First-principles data

CrPSeS3 (space group No. 12) by r²SCAN+rVV10 and HSE06 -> position of the strongest infrared absorption band 465 cm^-1, integrated IR intensity (strongest peak) 691 km/mol, sum of infrared (IR) band intensities 1839 km/mol, highest polar LO phonon frequency 604 cm^-1